Calculated properties

When a free-standing (001) slab of nonpolar orthorhombic (Pbcn) Hf0.5Zr0.5O2 with 6 cation layers (indexed on a 5.0 × 5.7 × 5.2 Å cell, Hf and Zr in alternate planes, bare) is calculated with one-shot HSE06 on r²SCAN+rVV10 orbitals and geometries (remark: not checked against measurements; the k-mesh can miss a band edge), the IP (average of both sides) is 7.61 eV, the EA (average of both surfaces) is 2.38 eV and the computed bandgap energy (counting any surface states) is 5.23 eV.